Calculated properties

Calculations on CsCl-type AgSc with DFT (r2SCAN) yield a DOS near EF (about ±0.2 eV) of 0.705 states/eV per atom and a mean Fermi velocity ⟨vF⟩ of 5.283 10⁵ m/s.
With DFT-PBEsol, we obtain for Y4Au3Zn [P4/mmm] a DOS near EF (about ±0.2 eV) of 0.656 states/eV per atom, a VRH shear modulus G of 35.06 GPa, a Young's modulus (Voigt–Reuss–Hill average) of 92.71 GPa, an elastic stiffness coefficient c11 of 123.7 GPa, an elastic stiffness coefficient c12 of 70.98 GPa and an elastic stiffness coefficient c13 of 66.40 GPa.
With DFT-PBEsol, we obtain for ZrPt3 [Pm-3m] (using the LaPt3 cell parameters) a DOS near EF (about ±0.2 eV) of 0.248 states/eV per atom and a mean Fermi velocity ⟨vF⟩ of 2.855 10⁵ m/s.
With OFR2, we obtain for Ni6IrCo [P4/mmm] a DOS near EF (about ±0.2 eV) of 1.467 states/eV per atom, a spin polarization around the Fermi energy of -57.86 % and a highest spin moment of any atom of 1.888 Bohr magnetons.